Relaxed structures from a DFT study of interstitial Na at the threading screw (c-type) dislocation in ZnO (P63mc)

They can include metastable forms and reference structures, such as a clean host or a free molecule. Learned potentials proposed many of the starting structures, and made any amorphous part.

The defect in the dipole's cell (NaO336Zn336, charge -3), relaxed in r2SCAN:
673
Lattice="17.7143 -19.567 2.6031 20.9673 19.567 -2.603 0 0 10.4225" pbc="T T T"
O 27.658 12.126 -1.468
O 18.077 12.086 -1.392
O 16.532 14.846 -1.407
O 24.458 12.137 -1.274
O 21.253 12.122 -1.244
Zn 14.765 10.243 -1.079
O 19.644 14.954 -1.121
O 22.855 14.953 -1.067
Zn 16.398 7.48 -0.861
Zn 27.707 10.247 -0.893
Zn 16.4 12.977 -0.856
Zn 26.074 7.456 -0.771
Zn 18.017 10.222 -0.79
O 21.227 17.763 -0.782
Zn 19.616 7.428 -0.67
Zn 21.237 10.242 -0.663
Zn 24.467 10.256 -0.699
Zn 26.102 13.048 -0.68
Zn 24.477 4.639 -0.555
Zn 17.988 4.65 -0.591
Zn 22.853 7.442 -0.639
Zn 19.619 13.049 -0.628
Zn 22.856 13.049 -0.568
Zn 21.23 4.648 -0.492
Zn 17.978 15.829 -0.486
Zn 21.234 15.837 -0.36
O 35.616 1.874 -0.184
O 5.125 4.647 -0.09
Zn 27.537 -0.869 0.122
Zn 1.873 0.899 0.143
Zn 5.118 0.891 0.122
O 8.302 4.774 0.093
Zn 14.574 -0.884 0.17
Zn 8.319 0.847 0.199
Zn 37.292 0.893 0.206
O 9.769 2.132 0.171
O 32.241 1.799 0.342
O 34.049 4.647 0.292
Zn 34.013 0.841 0.397
O 9.991 7.454 0.413
Zn 16.337 -3.661 0.512
Zn 6.731 3.662 0.517
O 11.592 10.242 0.546
O 30.966 -4.695 0.629
O 11.453 -4.649 0.625
O 11.649 4.651 0.598
Zn 30.773 -1.505 0.707
Zn 11.541 1.535 0.744
O 30.818 4.661 0.733
O 13.217 7.466 0.776
Zn 27.602 -6.6 0.904
Zn 29.156 -3.99 0.867
Zn 13.123 -3.58 0.858
Zn 9.833 3.922 0.929
Zn 8.282 6.575 0.861
O 29.246 7.458 0.933
O 14.819 10.259 0.901
Zn 32.503 3.659 1.035
O 8.285 -4.614 1.105
O 29.165 1.853 1.102
O 13.448 1.998 1.065
O 14.837 4.699 1.127
O 16.432 7.465 1.116
O 27.64 10.25 1.085
O 16.46 13.014 1.114
O 32.674 -1.95 1.228
O 9.959 -1.714 1.216
O 27.58 4.676 1.154
Zn 11.543 6.526 1.212
O 26.014 7.464 1.204
O 18.047 10.24 1.185
Zn 11.572 -6.495 1.259
Zn 30.873 -6.542 1.306
O 19.623 7.421 1.307
O 22.827 7.442 1.34
O 21.235 10.261 1.315
O 24.432 10.28 1.278
O 26.052 13.092 1.301
Zn 9.959 -9.32 1.407
O 5.11 -4.613 1.43
O 17.994 4.609 1.389
O 24.428 4.621 1.426
Zn 30.922 6.509 1.384
Zn 13.142 9.339 1.37
O 19.649 13.089 1.35
O 22.843 13.087 1.409
Zn 9.978 -3.686 1.52
O 21.214 4.611 1.488
Zn 14.75 12.133 1.522
O 18.034 15.902 1.491
Zn 8.359 -6.506 1.634
Zn 32.515 -3.855 1.622
O 6.718 -1.807 1.599
Zn 30.868 1.06 1.645
O 16.352 1.771 1.647
O 26.06 1.812 1.6
Zn 13.149 3.827 1.646
Zn 29.275 3.763 1.58
Zn 14.756 6.587 1.646
Zn 29.312 9.32 1.562
O 21.243 15.89 1.617
O 19.586 1.806 1.727
O 22.826 1.807 1.728
Zn 27.683 6.549 1.722
Zn 16.372 9.345 1.698
O 3.503 -1.807 1.776
O 35.686 -1.788 1.791
Zn 26.067 9.326 1.821
Zn 18.024 12.095 1.843
Zn 27.68 12.086 1.773
Zn 16.367 14.872 1.811
Zn 17.974 6.514 1.897
Zn 19.619 9.299 1.898
Zn 22.847 9.318 1.941
Zn 6.771 -3.735 2.025
O 21.152 -0.979 2.041
O 24.361 -0.984 2.04
Zn 16.333 3.72 1.982
Zn 26.085 3.732 2.03
Zn 21.224 6.511 2.007
Zn 24.458 6.517 1.951
Zn 21.233 12.115 1.988
Zn 24.468 12.127 1.96
O 17.903 -0.994 2.063
O 27.463 -0.978 2.093
O 1.871 0.981 2.124
O 5.135 0.987 2.11
Zn 19.604 14.913 2.113
Zn 3.519 -3.731 2.205
O 14.549 -1.051 2.201
Zn 11.085 -0.632 2.25
O 8.361 1.022 2.2
Zn 27.737 0.954 2.213
O 37.283 0.99 2.188
Zn 19.582 3.729 2.164
Zn 22.837 3.725 2.173
Zn 22.851 14.908 2.164
O 19.565 -3.761 2.347
Zn 8.28 -0.92 2.283
Zn 14.63 0.957 2.272
O 22.812 -3.766 2.352
O 30.448 -0.77 2.441
Zn 17.956 0.945 2.436
Zn 24.473 0.951 2.409
O 33.971 1.028 2.385
Zn 21.23 17.688 2.439
O 19.586 -14.922 2.477
O 21.196 -6.54 2.542
O 16.318 -3.758 2.49
O 26.066 -3.777 2.478
Zn 1.888 -0.95 2.533
Zn 5.136 -0.954 2.467
Zn 33.946 -1.009 2.487
Zn 21.207 0.948 2.459
O 6.755 3.761 2.506
O 16.324 -14.924 2.597
O 21.208 -12.129 2.62
O 19.585 -9.335 2.649
O 24.442 -6.553 2.626
O 17.963 -6.537 2.609
Zn 37.302 -0.956 2.553
O 17.965 -12.139 2.666
O 24.422 -12.087 2.727
O 22.814 -9.319 2.67
O 11.555 1.135 2.697
O 16.355 -9.346 2.777
O 26.066 -9.347 2.849
O 14.729 -6.577 2.823
O 29.282 -3.904 2.83
O 13.078 -3.802 2.845
Zn 16.274 -1.808 2.836
Zn 19.533 -1.836 2.776
Zn 22.757 -1.84 2.779
Zn 3.503 1.824 2.841
O 8.354 6.574 2.837
O 14.726 -12.123 2.862
O 27.665 -6.583 2.881
Zn 28.944 -1.985 2.878
Zn 25.913 -1.843 2.874
Zn 6.727 1.827 2.93
O 9.955 3.856 2.881
Zn 21.211 -15.894 3.026
O 13.113 -9.323 3.045
Zn 21.183 -4.635 3.042
Zn 35.676 1.783 3.031
O 32.491 3.86 3.006
O 9.999 9.33 3.009
Zn 17.976 -15.892 3.068
Zn 17.964 -4.628 3.112
Zn 24.409 -4.643 3.102
Zn 5.107 4.631 3.133
Zn 19.598 -13.093 3.215
Zn 22.812 -13.091 3.247
O 11.488 -12.116 3.171
Zn 19.59 -7.451 3.229
Zn 22.797 -7.438 3.244
O 11.5 -6.513 3.239
Zn 9.828 1.923 3.226
O 11.606 6.506 3.194
Zn 14.75 -15.912 3.272
Zn 16.375 -13.094 3.336
Zn 17.995 -10.282 3.324
Zn 21.201 -10.271 3.275
O 30.912 -6.55 3.285
Zn 14.773 -4.674 3.317
Zn 24.397 -10.24 3.386
O 9.895 -9.312 3.385
Zn 16.393 -7.465 3.361
Zn 25.997 -7.467 3.42
Zn 27.579 -4.686 3.392
Zn 13.187 -1.936 3.402
Zn 8.261 4.686 3.398
O 30.863 6.535 3.362
O 13.213 9.303 3.35
Zn 14.777 -10.265 3.519
O 32.571 -3.888 3.541
O 9.775 -3.84 3.489
Zn 32.647 1.984 3.549
Zn 34.187 4.687 3.501
O 29.255 9.323 3.541
O 14.826 12.122 3.503
Zn 13.158 -13.078 3.595
Zn 27.639 -10.246 3.633
O 8.262 -6.547 3.614
O 30.738 1.529 3.561
O 13.15 3.594 3.614
O 29.139 3.925 3.554
O 14.794 6.466 3.62
Zn 9.933 7.458 3.633
Zn 13.175 -7.452 3.664
Zn 29.231 -7.448 3.728
O 27.605 6.587 3.698
O 16.416 9.291 3.676
Zn 11.564 -10.262 3.827
Zn 30.839 -4.654 3.85
Zn 11.551 -4.623 3.825
O 26.027 9.339 3.797
Zn 11.551 10.282 3.782
O 18.068 12.084 3.817
O 27.642 12.112 3.75
O 16.495 14.9 3.798
Zn 11.485 4.647 3.852
Zn 30.935 4.641 3.947
O 18.006 6.465 3.876
O 24.429 6.479 3.932
O 19.642 9.275 3.874
O 22.841 9.301 3.919
O 24.453 12.147 3.937
Zn 9.961 -7.454 4.032
O 6.691 -3.647 4.014
O 11.346 -1.365 3.968
O 16.378 3.647 3.96
O 26.031 3.661 4.018
O 21.228 6.473 3.984
Zn 13.129 7.451 4.024
O 21.251 12.117 3.968
O 19.597 3.675 4.142
Zn 14.753 10.26 4.134
O 19.655 14.935 4.094
O 22.865 14.952 4.144
O 3.483 -3.675 4.183
O 27.646 0.831 4.218
O 22.818 3.671 4.152
Zn 29.314 7.452 4.154
Zn 9.562 -2.136 4.347
O 8.183 -0.784 4.264
O 14.623 0.839 4.27
Zn 12.783 1.729 4.334
Zn 14.695 4.614 4.319
Zn 16.353 7.435 4.344
Zn 27.696 10.234 4.328
Zn 16.398 13.009 4.312
Zn 8.287 -4.759 4.392
O 5.072 -0.875 4.445
O 34.134 -0.797 4.447
Zn 30.448 -0.257 4.397
O 17.944 0.889 4.413
O 21.197 0.892 4.438
O 24.431 0.877 4.394
Zn 29.06 2.187 4.37
Zn 27.61 4.778 4.43
Zn 26.037 7.491 4.449
Zn 17.995 10.215 4.414
O 21.281 17.756 4.421
O 1.877 -0.887 4.509
O 37.351 -0.878 4.524
Zn 19.593 7.423 4.539
Zn 21.223 10.237 4.548
Zn 24.45 10.27 4.516
Zn 26.097 13.058 4.534
Zn 17.942 4.636 4.623
Zn 22.833 7.444 4.574
Zn 19.615 13.033 4.587
Zn 22.85 13.05 4.645
Zn 5.121 -4.652 4.657
Na 32.362 -2.078 4.744
Zn 21.206 4.644 4.719
Zn 24.448 4.646 4.659
Zn 18 15.837 4.69
O 16.346 -1.881 4.824
O 19.581 -1.882 4.757
O 22.824 -1.888 4.759
O 3.521 1.874 4.821
Zn 16.246 1.854 4.78
Zn 26.078 1.853 4.843
Zn 21.242 15.833 4.845
Zn 6.692 -1.867 4.922
O 26.075 -1.885 4.854
O 29.337 -1.894 4.87
Zn 35.669 -1.856 4.934
O 6.819 1.866 4.913
Zn 19.561 1.872 4.947
O 17.971 -15.819 5.047
O 21.219 -15.818 5.005
O 21.212 -4.659 5.021
Zn 3.491 -1.88 5.012
Zn 22.827 1.867 4.953
O 35.667 1.878 5.016
O 17.962 -4.656 5.091
O 24.477 -4.663 5.085
O 5.152 4.641 5.114
O 14.728 -15.828 5.247
O 19.602 -13.043 5.193
O 22.839 -13.029 5.227
O 19.595 -7.451 5.207
O 22.841 -7.439 5.223
O 10.15 1.885 5.159
O 16.358 -13.044 5.314
O 17.989 -10.265 5.302
O 21.219 -10.242 5.254
O 16.384 -7.49 5.338
O 14.791 -4.776 5.296
Zn 17.968 -0.887 5.289
Zn 21.199 -0.899 5.276
Zn 24.431 -0.886 5.293
Zn 27.712 -0.897 5.321
Zn 5.156 0.894 5.337
O 24.456 -10.222 5.362
O 26.095 -7.445 5.396
O 27.762 -4.639 5.363
O 13.327 -2.129 5.373
Zn 14.777 -0.843 5.389
Zn 1.89 0.9 5.352
Zn 8.497 0.888 5.406
Zn 37.315 0.884 5.42
O 8.41 4.654 5.367
Zn 17.961 -17.746 5.485
O 14.743 -10.233 5.497
O 32.55 2.074 5.519
O 34.115 4.744 5.482
O 13.137 -12.992 5.569
O 13.108 -7.457 5.646
Zn 19.595 -3.679 5.581
Zn 22.832 -3.69 5.578
Zn 34.069 0.815 5.584
O 10.006 7.448 5.612
Zn 19.603 -14.946 5.71
O 29.353 -7.434 5.709
Zn 16.364 -3.661 5.703
Zn 26.068 -3.68 5.709
Zn 6.75 3.662 5.746
Zn 16.383 -14.951 5.83
O 11.507 -10.248 5.806
Zn 17.996 -6.48 5.837
Zn 21.21 -6.483 5.778
O 11.45 -4.648 5.822
O 11.638 4.652 5.824
O 11.601 10.245 5.76
Zn 18.003 -12.141 5.9
Zn 21.21 -12.121 5.853
Zn 19.605 -9.303 5.882
Zn 22.813 -9.288 5.909
Zn 24.44 -6.481 5.866
O 31.031 -4.562 5.872
O 30.83 4.678 5.947
Zn 24.405 -12.094 5.975
Zn 16.412 -9.331 6.014
O 9.886 -7.459 6.014
Zn 29.319 -3.551 6.026
Zn 11.558 -1.52 5.957
O 13.207 7.449 6
Zn 14.806 -12.107 6.09
Zn 26.045 -9.298 6.081
Zn 14.818 -6.573 6.077
Zn 27.672 -6.475 6.095
Zn 13.267 -3.916 6.137
Zn 9.966 3.591 6.071
Zn 8.338 6.495 6.054
O 29.241 7.485 6.137
O 14.815 10.257 6.112
Zn 13.177 -9.321 6.276
O 9.652 -1.993 6.29
Zn 30.879 1.332 6.265
O 29.037 2.032 6.326
Zn 32.593 3.837 6.326
O 14.818 4.621 6.291
O 16.416 7.441 6.319
O 27.653 10.293 6.306
O 16.483 12.972 6.288
Zn 11.578 -12.122 6.408
Zn 11.563 -6.52 6.443
O 8.268 -4.692 6.365
O 13.143 1.726 6.399
O 27.585 4.723 6.401
Zn 11.529 6.502 6.448
O 26.011 7.491 6.424
O 18.047 10.215 6.388
Zn 30.877 -6.435 6.499
O 19.627 7.416 6.516
O 21.239 10.26 6.527
O 24.435 10.292 6.492
O 26.066 13.11 6.512
Zn 9.964 -9.327 6.617
O 5.112 -4.604 6.636
O 17.996 4.615 6.605
O 24.44 4.613 6.638
Zn 30.92 6.544 6.572
O 22.833 7.441 6.552
Zn 13.145 9.325 6.579
O 19.652 13.081 6.568
O 22.851 13.091 6.622
Zn 13.124 3.698 6.708
O 21.224 4.608 6.699
Zn 14.755 12.134 6.719
O 18.075 15.917 6.684
O 16.383 1.813 6.777
O 26.081 1.765 6.828
Zn 14.745 6.515 6.818
Zn 29.319 9.345 6.775
O 21.267 15.894 6.824
Zn 8.35 -6.577 6.885
Zn 9.958 -3.817 6.875
Zn 32.548 -3.76 6.944
O 6.754 -1.764 6.894
O 32.769 -1.827 6.926
O 35.838 -1.802 6.93
O 19.6 1.808 6.93
O 22.845 1.798 6.936
Zn 29.289 3.869 6.912
Zn 16.365 9.322 6.896
O 3.527 -1.803 6.993
Zn 27.68 6.599 6.957
Zn 26.079 9.359 7.037
Zn 17.972 6.52 7.105
Zn 19.625 9.291 7.109
Zn 18.038 12.058 7.057
Zn 16.516 14.761 7.061
Zn 6.773 -3.714 7.226
Zn 16.334 3.74 7.204
Zn 26.099 3.706 7.223
Zn 21.229 6.508 7.217
Zn 24.465 6.513 7.163
Zn 22.854 9.318 7.151
Zn 21.245 12.113 7.201
Zn 24.484 12.142 7.171
O 27.834 -1.093 7.344
O 17.954 -0.984 7.275
O 21.209 -0.982 7.256
O 24.472 -0.997 7.269
O 1.894 0.986 7.336
O 5.167 0.999 7.321
Zn 19.639 14.907 7.321
Zn 3.525 -3.728 7.422
O 14.736 -1.01 7.388
Zn 12.005 0.666 7.444
Zn 27.784 0.92 7.432
O 37.312 0.994 7.411
O 8.528 1.054 7.438
Zn 19.589 3.731 7.368
Zn 22.846 3.72 7.385
Zn 22.878 14.914 7.375
O 17.965 -17.692 7.466
Zn 8.482 -0.956 7.511
Zn 31.323 -0.689 7.45
Zn 14.819 0.932 7.468
O 19.591 -3.755 7.56
O 22.84 -3.769 7.557
Zn 24.48 0.945 7.646
Zn 17.968 0.958 7.632
O 34.048 1.05 7.606
O 19.6 -14.922 7.689
O 16.343 -3.755 7.692
O 26.087 -3.784 7.683
Zn 1.922 -0.944 7.75
Zn 5.156 -0.94 7.694
Zn 34.3 -0.899 7.698
Zn 21.218 0.948 7.668
O 6.768 3.757 7.724
Zn 21.277 17.684 7.662
O 16.343 -14.915 7.809
O 21.224 -12.134 7.832
O 17.977 -6.537 7.817
O 21.213 -6.542 7.755
O 24.456 -6.547 7.843
Zn 37.394 -0.949 7.772
O 17.979 -12.135 7.878
O 24.464 -12.129 7.949
O 19.598 -9.336 7.861
O 22.834 -9.333 7.885
O 11.548 -1.105 7.898
O 16.372 -9.332 7.99
O 29.337 -3.815 8.024
Zn 19.584 -1.829 7.991
Zn 22.833 -1.842 7.981
Zn 26.102 -1.831 8.016
Zn 3.531 1.832 8.046
O 8.363 6.573 8.029
O 14.756 -12.084 8.068
O 26.077 -9.35 8.055
O 14.752 -6.561 8.053
O 27.694 -6.588 8.067
O 13.146 -3.842 8.089
Zn 16.367 -1.821 8.11
Zn 6.804 1.809 8.079
O 10.013 3.808 8.058
Zn 21.228 -15.891 8.234
Zn 35.72 1.832 8.248
O 9.984 9.311 8.217
Zn 17.987 -15.892 8.278
O 13.12 -9.307 8.255
Zn 17.991 -4.629 8.313
Zn 21.211 -4.633 8.252
Zn 24.437 -4.633 8.332
O 30.826 1.155 8.255
O 32.493 3.775 8.302
Zn 19.609 -13.093 8.427
O 11.502 -12.088 8.39
Zn 19.604 -7.451 8.439
O 11.501 -6.49 8.426
Zn 13.269 -1.906 8.415
Zn 5.121 4.619 8.354
O 11.604 6.514 8.429
Zn 14.756 -15.906 8.46
Zn 16.384 -13.087 8.546
Zn 22.828 -13.097 8.461
Zn 18.006 -10.28 8.54
Zn 21.213 -10.274 8.487
Zn 22.817 -7.446 8.454
O 30.931 -6.513 8.484
Zn 27.641 -4.676 8.52
Zn 8.318 4.674 8.536
Zn 24.422 -10.268 8.588
O 9.898 -9.28 8.598
Zn 16.416 -7.46 8.588
Zn 26.027 -7.462 8.614
Zn 14.841 -4.671 8.603
Zn 29.204 -1.948 8.592
Zn 9.895 1.943 8.62
O 30.854 6.504 8.554
O 13.216 9.309 8.56
Zn 14.79 -10.236 8.737
Zn 32.557 1.844 8.715
O 13.326 3.847 8.679
Zn 34.189 4.657 8.739
O 14.847 12.1 8.704
Zn 13.195 -13.01 8.821
Zn 27.647 -10.255 8.838
O 9.959 -3.574 8.843
O 14.846 6.551 8.798
O 29.258 9.307 8.752
Zn 13.177 -7.434 8.866
Zn 29.256 -7.437 8.93
O 8.313 -6.45 8.859
O 32.68 -3.912 8.904
O 29.231 3.687 8.873
O 27.642 6.509 8.929
Zn 9.925 7.445 8.854
O 16.442 9.316 8.876
Zn 11.567 -10.233 9.043
Zn 11.548 4.626 9.024
O 26.047 9.317 9.011
Zn 11.539 10.245 8.989
Zn 11.622 -4.63 9.075
Zn 30.861 -4.623 9.063
O 18.027 6.475 9.086
O 24.444 6.474 9.141
O 19.656 9.278 9.085
O 22.85 9.3 9.129
O 6.729 -3.638 9.204
O 31.042 -1.445 9.193
O 11.745 1.387 9.169
O 26.041 3.646 9.204
O 16.413 3.65 9.193
Zn 30.939 4.632 9.18
O 21.244 6.474 9.194
Zn 13.145 7.454 9.216
Zn 9.98 -7.426 9.266
O 19.625 3.674 9.347
O 3.512 -3.672 9.4
O 27.682 0.791 9.427
O 22.838 3.671 9.362
Zn 29.323 7.44 9.379
O 8.492 -0.835 9.508
O 14.907 0.79 9.452
Zn 29.437 1.789 9.524
Zn 13.533 2.145 9.543
Zn 6.754 -7.419 9.582
Zn 8.418 -4.596 9.556
Zn 32.85 -2.127 9.648
Zn 10.349 -1.714 9.573
O 18.025 0.876 9.612
O 21.228 0.888 9.646
O 24.456 0.88 9.622
Zn 27.688 4.655 9.607
Zn 14.819 4.764 9.575
O 1.919 -0.891 9.727
O 5.165 -0.886 9.67
O 37.388 -0.879 9.75
O 34.269 -0.796 9.683
Zn 5.169 -4.63 9.87
O 19.537 -1.883 9.97
O 22.777 -1.898 9.958
O 25.98 -1.929 9.99
Zn 6.868 -1.846 10.025
O 3.495 1.874 10.027
Zn 26.135 1.855 10.033
O 16.25 -1.868 10.094
O 6.742 1.879 10.067
Zn 16.407 1.87 10.097
O 21.227 -15.812 10.213
O 21.182 -4.661 10.231
Zn 3.556 -1.873 10.217
Zn 35.781 -1.9 10.245
Zn 19.614 1.878 10.168
Zn 22.851 1.87 10.169
O 17.979 -15.81 10.258
O 17.923 -4.651 10.295
O 24.433 -4.675 10.31
O 12.911 -1.88 10.35
O 14.737 -15.802 10.445
O 19.594 -13.035 10.405
O 22.831 -13.043 10.438
O 19.57 -7.447 10.418
O 22.814 -7.449 10.431
O 16.353 -13.031 10.525
O 17.968 -10.246 10.517
O 21.203 -10.245 10.464
O 27.598 -4.821 10.498
Zn 17.915 -0.893 10.503
Zn 21.165 -0.903 10.482
Zn 24.388 -0.903 10.479
O 24.431 -10.249 10.563
O 26.034 -7.512 10.592
O 16.335 -7.448 10.563
O 14.671 -4.653 10.573
O 28.976 -2.185 10.558
Zn 17.991 -17.734 10.694
O 14.729 -10.235 10.714
O 13.125 -13.02 10.798
O 13.087 -7.452 10.844
Zn 19.567 -3.682 10.789
Zn 22.802 -3.689 10.792
Zn 19.612 -14.939 10.92
O 29.323 -7.472 10.917
Zn 26.041 -3.685 10.905
Zn 16.393 -14.935 11.036
O 11.499 -10.253 11.02
Zn 21.191 -6.485 10.986
Zn 17.997 -12.126 11.11
Zn 21.209 -12.124 11.064
Zn 19.594 -9.3 11.094
Zn 22.802 -9.297 11.115
Zn 17.975 -6.474 11.054
Zn 24.417 -6.496 11.066
Zn 24.407 -12.12 11.173
Zn 16.387 -9.303 11.224
O 9.893 -7.448 11.24
Zn 14.794 -12.11 11.307
Zn 26.016 -9.348 11.292
Zn 14.756 -6.49 11.272
Zn 13.167 -9.308 11.489
Zn 11.562 -12.129 11.615
O 17.947 -17.692 12.676
